Ti5Zn2Sn in I4/mmm, #139 by r²SCAN => optical dielectric constant (real part, 633 nm) 0.31, optical dielectric constant (imaginary part, 633 nm) 18
CaScNi4 in F-43m by r²SCAN => optical dielectric constant (real part, 633 nm) -4.5, optical dielectric constant (imaginary part, 633 nm) 20
Y3Ru3Ge2Si in P-62m by r²SCAN => optical dielectric constant (real part, 633 nm) 1.6, optical dielectric constant (imaginary part, 633 nm) 16
Ti5VC5 in C2/m by r²SCAN => optical dielectric constant (real part, 633 nm) 2.6, optical dielectric constant (imaginary part, 633 nm) 19
CrFe3 in Immm, #71 by r²SCAN => optical dielectric constant (real part, 633 nm) 3.4, optical dielectric constant (imaginary part, 633 nm) 27
NbVCrFe in F-43m, #216 by r²SCAN => optical dielectric constant (real part, 633 nm) 0.82, optical dielectric constant (imaginary part, 633 nm) 27
Ca2NiZn3Ge4 in P-4m2, #115 by r²SCAN => optical dielectric constant (real part, 633 nm) 0.73, optical dielectric constant (imaginary part, 633 nm) 14
NiRu2Ga3 in Cmmm, #65 by r²SCAN => optical dielectric constant (real part, 633 nm) 2.2, optical dielectric constant (imaginary part, 633 nm) 18
ZnIn2 in Fm-3m, #225 by r²SCAN => optical dielectric constant (real part, 633 nm) -35, optical dielectric constant (imaginary part, 633 nm) 18
Sc2Rh5AuB2 in P4/mbm, #127 by r²SCAN => optical dielectric constant (real part, 633 nm) -1.1, optical dielectric constant (imaginary part, 633 nm) 26
Zr2Co2Ir2ZnIn in P-4m2, #115 by r²SCAN => optical dielectric constant (real part, 633 nm) 11, optical dielectric constant (imaginary part, 633 nm) 17
ScZrRuPd in F-43m by r²SCAN => optical dielectric constant (real part, 633 nm) -0.99, optical dielectric constant (imaginary part, 633 nm) 13